Computed values

* Ba2CuUO6 in I4/m, temperature: 300: Boltzmann equation in r2SCAN+U (remark: without scattering by spins) Tr(κ$_{ph}$)/3 at room temperature from the phonon Boltzmann equation at the r2SCAN+U level 2.16 W/m·K, smallest eigenvalue of the κ$_{lat}$ tensor (r2SCAN+U, T = 300 K) 1.88 W/m·K, ratio of the largest to the smallest principal lattice thermal conductivity at room temperature in r2SCAN with a Hubbard U correction 1.2
* ferroelectric LiNbO$_3$: DFT (r2SCAN) static ε$_r$ 34.2 [observed: static permittivity = 28 (single crystal, along polar axis)]
* Zr6ON2 in Pnnm: linear response in r2SCAN λ$_{ep}$ 0.62
* monoclinic Bi$_3$NaS$_4$ in No. 12: r2SCAN+rVV10 volume 24.3 Å³ per atom
* tetragonal AlAs$_4$B$_2$Ga in No. 82: DFT (r2SCAN) volume 17.8 Å³ per atom
* AcP in Fm-3m, temperature: 600, bands: hse06, carriers: electrons, doping: 19: AMSET without the carriers' screening of phonons (r2SCAN's bands fitted to HSE06's, with spin-orbit coupling) S (AMSET, n$_e$ = 10¹⁹ cm⁻³, T = 600 K) -298 uV/K, AMSET power factor at 600 K and optimal electron doping 18.7 μW/(cm K²), maximum n-type power factor along the best axis at 600 K (AMSET) 18.7 μW/(cm K²), best-to-worst-axis S²σ ratio at 600 K from AMSET, at the electron concentration that maximizes the best-axis S²σ 1.0, ZT at optimal n-type doping (T = 600 K, assumed κ$_L$) 0.67
* rhombohedral InMg$_3$P$_3$ in No. 160: hybrid DFT (HSE06) magnetic moment per atom 0.00 μB/atom
* rhombohedral B$_2$CZr$_2$ in No. 166: DFT (r2SCAN) ρ$_{ph}$(300 K) along the best-conducting direction (r2SCAN) 7.33 μΩ-cm, resistivity ratio of the least conductive to the most conductive direction at the r2SCAN level 1.09, ρ$_{ph}$(77 K) from Ziman's formula with r2SCAN 0.36 μΩ-cm, temperature coefficient of resistivity (TCR) due to electron-phonon scattering at room temperature 0.528 % per K, Drude momentum relaxation time at room temperature calculated with r²SCAN 37.6 fs, plasma energy ħω_p (r2SCAN) 4.10 eV
* orthorhombic Cd$_3$O$_{20}$Zn$_{17}$ in No. 25: PBE0 volume 12.5 Å³ per atom
* tetragonal BaFSr(001) surface in No. 129: DFT (r2SCAN) specific surface energy 0.39 J m-2
* Ta2CN in P4/mmm, (110) surface: DFT (r2SCAN) specific surface energy 1.38 J m-2
* orthorhombic PdThZr$_2$ in No. 63: DFT (r2SCAN) modulus of elasticity in shear 26 GPa, Young's modulus E 72 GPa